DFT results

m-hafnium(IV) oxide, oxygen-oxygen pair (O_i–O_i), charge +2, C1 symmetry, local vibrational mode: the only one, mainly a stretch of O-O | r²SCAN (remark: its lab check passed, but had no case like this) | ¹⁶O → ¹⁸O isotope shift of the harmonic frequency (both defect O atoms substituted): -24.8 cm-1 | Δω_harm (¹⁶O → ¹⁸O, one O at 1.49 Å from the defect O): -24.3 cm-1
cubic yttrium sesquioxide (Ia-3), germanium-nitrogen pair (Ge_Y–N_O), charge 0, C1 symmetry, local vibrational mode: the only one found about its light atoms, mainly a stretch of Ge-N | r²SCAN (remark: its lab check passed, but had no case like this; the defect has a further local mode, which wasn't calculated) | ν_harm(¹⁵N) − ν_harm(¹⁴N) for isotopic substitution of the defect N: -19.0 cm-1
cubic diindium trioxide, carbon-hydrogen pair (C_O–H_i), charge +1, C1 symmetry, local vibrational mode: the 4th highest of 6, mainly a stretch of O-C | r²SCAN (remark: its lab check passed, but had no case like this) | change in harmonic wavenumber when the defect's carbon-12 atom is replaced by carbon-13: -15.1 cm-1 | harmonic isotopic shift on replacing ¹⁶O with ¹⁸O at a site 1.49 Å from the defect's C: -22.2 cm-1
C (Fd-3m), Si on C's site next to interstitial H, charge +1, C1 symmetry, local vibrational mode: the 2nd highest of 2 | r²SCAN | H→D isotope shift of the defect's harmonic vibrational frequency: -251.9 cm-1 | harmonic H/D frequency ratio with the defect's H replaced by D: 1.176
low quartz (silicon(IV) oxide), phosphorus-oxygen pair (P_Si–O_i), charge +1, C1 symmetry, local vibrational mode: the highest of 2, shared by the defect's P and O, in a phonon gap | r²SCAN (remark: its lab check passed, but had no case like this) | isotopic shift in harmonic frequency when the defect's ¹⁶O is replaced by ¹⁸O: -26.1 cm-1 | Δω_harm (¹⁶O → ¹⁸O, one O at 1.47 Å from the defect O): -11.4 cm-1
elemental silicon-I, platinum-oxygen pair (Pt_Si–O_i), charge 0, Cs symmetry, local vibrational mode: the highest of 2, an asymmetric Si-O-Si stretch | r²SCAN | isotopic shift in harmonic frequency when the defect's ¹⁶O is replaced by ¹⁸O: -51.1 cm-1
wurtzite BeO (P63mc), B on Be's site next to a vacancy of Be, charge +1, C1 symmetry, local vibrational mode: the only one, mainly a stretch of O-B | r²SCAN (remark: its lab check passed, but had no case like this; may lie within the host's longitudinal optical band) | Δω_harm (¹¹B→¹⁰B at defect B): 30.7 cm-1 | harmonic isotopic shift on replacing ¹⁶O with ¹⁸O at a site 1.43 Å from the defect's B: -10.2 cm-1
monoclinic zirconium(IV) oxide (P21/c), interstitial carbon atom, charge +2, C1 symmetry, local vibrational mode: the highest of 3 | r²SCAN (remark: its lab check passed, but had no case like this) | change in harmonic wavenumber when the defect's carbon-12 atom is replaced by carbon-13: -31.2 cm-1 | harmonic isotopic shift on replacing ¹⁶O with ¹⁸O at a site 1.31 Å from the defect's C: -18.3 cm-1
ordered Hf0.5Zr0.5O2 (Pc), vacancy-hydrogen pair (V_O–H_i), polar orthorhombic phase, Hf and Zr in alternate (001) planes, charge -1, at a 4-fold site of O, C1 symmetry, local vibrational mode: the highest of 2 | r²SCAN | H→D isotope shift of the defect's harmonic vibrational frequency: -460.1 cm-1 | harmonic H/D frequency ratio with the defect's H replaced by D: 1.405
wurtzite gallium mononitride, silicon-hydrogen pair (Si_Ga–H_i), charge 0, Cs symmetry, local vibrational mode: the 8th highest of 11, mostly of atoms other than the defect's H and Si, in a phonon gap | r²SCAN (remark: its lab check passed, but had no case like this) | harmonic vibrational frequency shift on substituting ³⁰Si for the defect's ²⁸Si: -1.2 cm-1 | harmonic ¹⁴N → ¹⁵N isotope shift for an N atom 1.82 Å from the defect Si atom: -8.2 cm-1
β-trisilicon tetranitride (P63/m), carbon-magnesium pair (C_Si–Mg_Si), charge 0, C1 symmetry, local vibrational mode: the 2nd highest of 4 found about its light atoms | r²SCAN (remark: further local modes may be missing) | change in harmonic wavenumber when the defect's carbon-12 atom is replaced by carbon-13: -22.2 cm-1 | harmonic ¹⁴N → ¹⁵N isotope shift for an N atom 1.40 Å from the defect C atom: -5.7 cm-1
anatase TiO2 (I41/amd), vacancy of Ti next to interstitial H, charge -3, C1 symmetry, local vibrational mode: the highest of 2, mainly a stretch of O-H | r²SCAN (remark: rough, as the stretch pulls hard on its neighbours) | H→D isotope shift of the defect's harmonic vibrational frequency: -883.0 cm-1 | harmonic H/D frequency ratio with the defect's H replaced by D: 1.371 | harmonic isotopic shift on replacing ¹⁶O with ¹⁸O at a site 0.99 Å from the defect's H: -11.1 cm-1